Computed values

| crystal | symmetry | functional | real part of the dielectric function at 633 nm | imaginary permittivity ε″ at 633 nm |
|---|---|---|---|---|
| Y-Pd-Al compound Y12Pd6Al | Im-3 | r²SCAN | -3.5 | 18 |